{"compound": "zinc blende AlN with Ca on 8.33% of the cation sites and Sn on 8.33% of the cation sites", "system": "stress-free, one quasi-random Al40Ca4Sn4N48 cell", "method": "DFT (r2SCAN)", "remark": "not checked against measurements", "total energy relative to the wurtzite structure [meV per formula unit]": 37.0}
{"compound": "gas-phase protolysis Rh(MeCp)(chd) + HBr → Rh(chd)Br + MeCpH", "system": "MeCpH: 1-methylcyclopentadiene, chd: 1,3-cyclohexadiene", "method": "transition-state theory with Eckart tunneling on ωB97M-V//ωB97X-D3(BJ)", "remark": "this method missed its lab check on rates; a lower saddle may exist", "decadic logarithm of the reaction rate constant in cm³ per molecule per second at 100 °C in the high-pressure limit": -23.6, "decadic logarithm of the reaction rate constant in cm³ per molecule per second at 200 °C in the high-pressure limit": -21.6, "decadic logarithm of the reaction rate constant in cm³ per molecule per second at 300 °C in the high-pressure limit": -20.2, "decadic logarithm of the reaction rate constant in cm³ per molecule per second at 400 °C in the high-pressure limit": -19.2}
{"compound": "α-Al2O3", "system": "Mo interstitial (Mo_i), charge +2, spin 1, about S6 symmetry, nucleus: Mo with 6 O at 2.07 Å and 2 Al at 2.30 Å, part of the defect and with the most spin", "method": "hybrid DFT (HSE06)", "remark": "transition-metal guests' couplings missed their lab check; the orbital term is left out, and may be large", "principal value of A(⁹⁵Mo) smallest in magnitude [MHz]": 91.2, "⁹⁵Mo hyperfine A-tensor eigenvalue with the middle absolute value [MHz]": 91.2, "⁹⁵Mo principal hyperfine coupling constant of largest magnitude [MHz]": 125, "core-polarization contribution to the isotropic ⁹⁵Mo hyperfine constant [MHz]": 15.4}
{"compound": "V_O in a-In-Ga-O (In:Ga = 3:1)", "system": "O environment 3In + 1Ga, 8-site mean, E_F at the conduction band edge, with respect to ½O2", "method": "hybrid DFT (HSE06)", "remark": "a learned potential made the glass; not checked against measurements", "formation energy in charge state +2 [eV]": 2.72}
{"compound": "Ir(111), with a quarter layer of O in fcc hollows (2×2)", "system": "surface Ir atom (bonded to 9 Ir, and to N of the adsorbate; 1.2 Å below the adsorbate-free surface's top heavy atom) beside intact adsorbed MeNH2, coverage 0.98 per nm²", "method": "PBEsol ΔSCF on r2SCAN+rVV10 geometries", "remark": "its lab check passed, but had no case like this", "binding energy of the Ir 4f7/2 photoemission line (zero at the Fermi level, calibrated using one measured line) [eV]": 60.55, "Ir 4f7/2 BE shift from the substrate signal [eV]": -0.26}
{"compound": "Ti3SiC2", "space_group": "P63/mmc", "system": "Mn on Si's site", "method": "DFT (r2SCAN)", "remark": "not checked against measurements", "Mn impurity formation energy, referenced to bulk Mn and bulk Si [eV]": 1.19}
{"compound": "4H-SiC", "space_group": "P63mc", "system": "Sc-for-Si substitution adjacent to a B-for-Si substitution (Sc_Si–B_Si), 4H polytype, charge -1, spin 1/2, on the hexagonal site of Si and the quasi-cubic site of Si, about Cs symmetry, nucleus: Si with 4 C at 1.87 to 1.89 Å, 4.53 Å from the atom with the most spin, mean of 2 alike", "method": "hybrid DFT (HSE06)", "remark": "the isotropic part lacks core polarization", "weakest principal silicon-29 hyperfine coupling [MHz]": -6.67, "intermediate-magnitude principal value of the ²⁹Si hyperfine tensor [MHz]": -6.94, "²⁹Si HF tensor principal value A_ii (largest in magnitude) [MHz]": -13.0}
{"compound": "hexagonal La2O3", "system": "C-for-O substitution (C_O), total spin moment of 1 μB in the +3 charge state and 2 μB in the +2 charge state, with a metastable structure in the +3 charge state", "method": "HISS", "remark": "one charge is never the lowest (negative U); the host also self-traps holes; such values missed their lab check", "FWHM at 0 K of the luminescence from hole capture by a centre of charge +2 [eV]": 0.51}
{"compound": "reaction TaF5* + H* -> TaF4* + HF* on aluminum-terminated Al3Ta(110) precovered with 17.2 H/nm²", "system": "lateral cell area: 1.4 nm²", "method": "r2SCAN+rVV10//rev-vdW-DF2", "remark": "the same calculation in rev-vdW-DF2 missed its lab check on clean surfaces' barriers; the surface itself rearranges; the barrier may be too high, as the path starts above the reactants' lowest state; the layer rearranges into a higher form than its reference, and a lower one may exist; the search may have missed a lower arrangement of the layer; may include a further rebuilding of the surface; only an estimate, as no saddle converged", "transition-state energy relative to the separately adsorbed reactants [eV]": 4.49}
{"compound": "cubic diamond (C)", "system": "substitutional Sn adjacent to substitutional B (Sn_C–B_C), most stable geometry for each charge state", "method": "hybrid DFT (HSE06)", "remark": "the pair may not be bound", "E(-/0) - E_VBM [eV]": 2.47, "linear pressure coefficient of ε(0/-1) − E_VBM [meV/GPa]": 5, "d[E_C − ε(0/-1)]/dP [meV/GPa]": 1}
{"compound": "the gas-phase protolysis IrCl3 + HCOOH → Ir(HCOO)Cl2 + HCl", "method": "transition-state theory with Eckart tunneling on r2SCAN-D4//ωB97X-D3(BJ)", "remark": "the same calculation in ωB97M-V missed its lab check on rates; overstated, as the saddle lies below the reactants; strong spin-orbit coupling is left out", "decadic logarithm of the reaction rate constant in cm³ per molecule per second at 100 °C in the high-pressure limit": -13.5, "decadic logarithm of the reaction rate constant in cm³ per molecule per second at 200 °C in the high-pressure limit": -13.7, "decadic logarithm of the reaction rate constant in cm³ per molecule per second at 300 °C in the high-pressure limit": -13.8, "decadic logarithm of the reaction rate constant in cm³ per molecule per second at 400 °C in the high-pressure limit": -13.9}
{"compound": "hydroxylated α-cristobalite SiO2(101) (single silanols, 4.9 OH/nm²)", "system": "band of the bend of OH bonded to Si (mixed with the Si-O stretch of OH bonded to Si; motion of the slab's own bonds; 3 modes per cell) at the reacting site before the step O-H* + Hf(OiPr)4 → O-Hf(OiPr)3* + iPrOH, A_cell = 1.6 nm²", "method": "DFT (PBEsol)", "remark": "not checked against measurements; rough, from few k-points", "sum of the two in-plane components of the infrared intensity per cell [km/mol]": 330}
{"compound": "reaction Mo(NH3)Cp2* → Mo(NH3)(Cp)* + (Cp)* on Mo/N-terminated β-Mo2N(001)", "method": "harmonic transition-state theory on rev-vdW-DF2", "remark": "this method missed its lab check on barriers; the barrier may be far too high, as the path may not begin at the reactant's lowest pose; no saddle was found on the path", "log10 of the reverse rate constant in s⁻¹ at 300 °C, per site at unit coverages": 9.1}
{"compound": "bond scission in Ta(CH3)2(NH3)Cl2* to give Ta(CH3)(NH3)Cl2* and CH3* on the N-terminated ε-TaN(10-11) slab", "method": "harmonic transition-state theory on r2SCAN+rVV10//rev-vdW-DF2", "remark": "the same calculation in rev-vdW-DF2 missed its lab check on barriers", "log10 of the reverse rate constant in s⁻¹ at 300 °C, per site at unit coverages": -1.0}
{"compound": "the reaction Sc(Me-amd)Cp2(g) + 3/2 SiCl4(g) → ScSi(s) + 1/2 SiCl2(g) + 7 C2H2(g) + N2(g) + 5 HCl(g)", "system": "Me-amd: N,N'-dimethylacetamidinate", "method": "optB88-vdW//rev-vdW-DF2", "remark": "this method missed its lab check, putting depositions too far uphill", "electronic energy of reaction [eV]": 23.33, "free energy change of the reaction at 200 °C, 1 bar of each gas [eV]": 13.90, "free energy change of the reaction at 300 °C, 1 bar of each gas [eV]": 12.20, "free energy change of the reaction at 400 °C, 1 bar of each gas [eV]": 10.49}
{"compound": "rutile TiO2", "space_group": "P42/mnm", "system": "Tc-for-Ti substitution (Tc_Ti), charge -2, spin 3/2, about Cs symmetry, nucleus: Ti with 6 O at 1.87 to 2.02 Å, 3.56 Å from the atom with the most spin", "method": "r2SCAN on HSE06 geometries", "remark": "hardly checked against measurements for such a metal; this charge is never the stable one; the orbital term is left out, and may be large; in a test radical the isotropic part was over 25% off the all-electron value", "dipolar hyperfine constant T for ⁴⁷Ti (A∥ = a_iso + 2T) [MHz]": -0.64}
{"compound": "MFM capacitor at 0 V (ferroelectric: tetragonal P4mm PbTiO3 (001), both electrodes: Ag (001))", "system": "16 cation layers, TiO2-terminated bottom and PbO-terminated top, fcc Ag strained to match the film, abrupt interfaces, single domain, polarization up after spontaneous reversal from down", "method": "RPBE on r2SCAN+rVV10 geometries", "remark": "not checked against measurements; the electrode is strained by up to 5.0%; sensitive to the k-mesh; a band edge is near the Fermi level in r2SCAN+rVV10, so carriers may spill into the film", "normal component of the electric field within the film (negative if directed against the polarisation) [MV/cm]": -2.8}
{"compound": "rutile SnO2", "space_group": "P42/mnm", "system": "Ni on Sn's site, charge +1, spin 1/2, about C2v symmetry, nucleus: Ni with 6 O at 1.85 to 1.93 Å, part of the defect, 1.93 Å from the atom with the most spin", "method": "PBEsol on HSE06 geometries", "remark": "transition-metal guests' couplings missed their lab check", "isotropic component of the nickel-61 hyperfine tensor [MHz]": 9.30, "b(⁶¹Ni) (A∥ = a_iso + 2b) [MHz]": 2.35}
{"compound": "wurtzite GaN", "space_group": "P63mc", "system": "In on Ga's site next to a vacancy of N, in its lowest form at each charge", "method": "hybrid DFT (HSE06)", "remark": "not checked against measurements", "relaxation volume in charge state +1 with the Fermi level at the valence band maximum [Å³]": 4.8, "relaxation volume for q = +1, E_F at the CBM [Å³]": 10.9, "dΔE_f/dε for (001) in-plane biaxial strain (positive in tension), q = +1, ε_F = 0 at the VBM [meV/%]": -93, "lowest slope of formation energy vs. tensile strain among defect orientations, uniaxial stress along [100], charge +1, Fermi level at the valence band maximum [meV/%]": -54, "formation energy change per unit tensile strain under [100] uniaxial stress, highest value over orientations, q = +1, E_F at the valence band maximum [meV/%]": -20}
{"compound": "amorphous InGaZnO4 cooled from the melt at 3 K/ps", "system": "metal with a share of the trapped electrons at an O vacancy (charge 0)", "method": "LAK ΔSCF on r2SCAN geometries", "remark": "not checked against measurements; a learned potential made the glass", "average Ga 2p chemical shift at 20 gallium sites from the mean gallium binding energy in the defect-free film [eV]": -0.41, "minimum Ga 2p core-level binding-energy shift over 20 Ga sites (relative to the Ga mean in the defect-free film) [eV]": -0.93, "shift in Ga 2p core-electron binding energy (ΔCEBE) from the Ga average of the film without defects, maximum of 20 gallium sites [eV]": 0.11, "dispersion (1 s.d.) of gallium 2p core-level shifts among the 20 such sites occupied by gallium [eV]": 0.28}
{"compound": "monoclinic (P21/c) ZrO2 with La on 3.12% of the cation sites and Cl on 1.56% of the anion sites", "system": "stress-free, one quasi-random Zr31LaO63Cl cell", "method": "HSE06 on r2SCAN+rVV10 geometries", "remark": "not checked against measurements", "theoretical band gap (counting any defect levels) [eV]": 5.2}
{"compound": "clean Pt(111) surface", "system": "surface Pt atom (bonded to 9 Pt, and to Al of the adsorbate; 0.1 Å above the adsorbate-free surface's top heavy atom; one of 2 alike) beside the adsorbed product of the step AlCl3 → AlCl2* + Cl*, adsorbed at a surface density of 0.94 × 10¹⁴ per cm²", "method": "r2SCAN on r2SCAN+rVV10 geometries", "remark": "the program warned about the relaxation's electronic state; the product may have lower forms", "Bader atomic charge q(Pt) in the electronic ground state [e]": -0.48, "Bader atomic charge q(Pt) in the core-hole final state, hole charge counted [e]": -0.36}
{"compound": "bare (110) surface of InAs", "system": "etch step Cl2(g) → Cl (on 1 As) + Cl (on 1 In) (Cl2 breaking its Cl-Cl bond), 1.57 nm² slab model", "method": "HSE06-D3(BJ)//r2SCAN+rVV10", "remark": "its k-points omit Γ, so the gap may be too wide", "theoretical thin-slab energy gap before the reaction step, taking surface states into account [eV]": 1.99, "highest occupied level of the slab relative to the vacuum level before reaction [eV]": -5.54, "E_LUMO − E_vac of the slab before reaction [eV]": -3.55, "theoretical bandgap of the thin slab with surface states in the adsorbed-product configuration [eV]": 1.98}
{"compound": "AlH3(N(CH3)3) adsorbed on Al/Sc-terminated Al3Sc(111) precovered with 5.2 I per nm²", "system": "lateral cell area: 1.16 nm²", "method": "rev-vdW-DF2", "remark": "this method missed its lab check on clean surfaces; the layer rearranges into a higher form than its reference, and a lower one may exist; an adsorbed state may be short-lived; it may split as it lands", "change in adsorption energy relative to the clean surface (positive = weaker binding) [eV]": 0.32}
{"compound": "monoclinic HfO2", "space_group": "P21/c", "system": "Mg-for-Hf substitution adjacent to a C-for-O substitution (Mg_Hf–C_O), charge +1, spin 1/2, on the O site with 3 Hf at a mean 2.08 Å, about C1 symmetry, nucleus: Mg with 6 O at 1.97 to 2.46 Å and 1 C at 2.16 Å, part of the defect, 2.16 Å from the atom with the most spin", "method": "hybrid DFT (HSE06)", "remark": "the isotropic part lacks core polarization", "²⁵Mg Fermi contact term a_iso [MHz]": -14.5, "anisotropic ²⁵Mg hyperfine coupling constant b (A∥ = a + 2b) [MHz]": -1.88}
{"compound": "bare Al(111) surface", "system": "ordered monolayer of the phosphonic acid C12H27O3P (R-PO(OH)2 → RPO3H* + ½ H2, R = dodecyl), areal density 4.15 nm⁻², 2-molecule supercell", "method": "r2SCAN+rVV10 on rev-vdW-DF2 geometries", "remark": "this kind of calculation missed its lab check; such changes were mostly too negative; a thicker slab binds a little more weakly", "coating-induced work function change [eV]": -1.79}
{"compound": "TiSi2", "space_group": "Fddd", "system": "randomly placed Pt atoms on Ti sites, 2.9 per 100 lattice sites, or 9% of the Ti sites", "method": "DFT (PBEsol)", "r.m.s. atomic displacement √⟨u²⟩ relative to the lattice sites [Å]": 0.06, "maximum principal strain relative to the perfect crystal at equal volume, in any cell, ±2 percentage points [%]": 0.6}
{"compound": "dangling-bond center Ga2Al≡As• near the interface between Al2O3 and an As-terminated GaAs(001) substrate", "system": "1.0 Å into the GaAs from interface 2, the lower As-terminated (001) face of GaAs against Al2O3, total charge +1, reaction: among the atoms of As-H, a step that breaks As-H and forms As-H and As-As", "method": "HSE06 + transition-state theory with a kT/h prefactor", "remark": "one path at one site in one model; a more direct path may be much lower; not checked against measurements", "lg(k_f/s⁻¹), ZPE-corrected, at 125 °C": 0.7, "lg(k_f/s⁻¹), ZPE-corrected, at 400 °C": 5.9}
{"compound": "the reaction CHC* → CH* + C* on Al/Ru-terminated RuAl(110)", "method": "rev-vdW-DF2", "remark": "not checked against measurements", "reaction energy with each species adsorbed separately [eV]": -0.41}
{"compound": "trigonal HfS2", "space_group": "P-3m1", "system": "1T polytype, shear on the (0001) plane along [-1100], all other stress components relaxed", "method": "optB88-vdW", "remark": "not checked against measurements; the indices depend on the axes' setting, which may be turned 180° about c from the usual one", "engineering shear strain at peak shear stress [%]": 12.2}
{"compound": "amorphous oxide of In and Zn in the atomic ratio 1:3", "system": "O atom (bonded to 2 In and 2 Zn; 3.85 Å from the defect) at an O vacancy (charge +2; the missing O was bonded to 4 Zn; nearest metals Zn at 1.8 Å, Zn at 1.9 Å, Zn at 2.0 Å, Zn at 2.1 Å and Zn at 3.0 Å)", "method": "HSE06 on r2SCAN geometries", "remark": "such values missed their lab check; a learned potential made the glass", "¹⁷O QCC (C_Q) [MHz]": -3.40}
{"compound": "wurtzite ZnO", "space_group": "P63mc", "system": "As-for-Zn substitution (As_Zn), net magnetization 0 μB (q = +3), 1 μB (q = +2)", "method": "DD-r2SCAN", "remark": "one charge is never the lowest (negative U)", "E(2+/3+) - E_VBM [eV]": 2.67, "E_CBM - E(2+/3+) [eV]": 0.68}